rev-vdW-DF2 run on the reaction cyclo[C(CHC)CCHCHCH]* → cyclo[C(CHC)CCCHCH]* + H* on Ru(0001) (remark: not checked against measurements) finished: reaction energy E_rxn, non-interacting separate adsorbates = 0.03 eV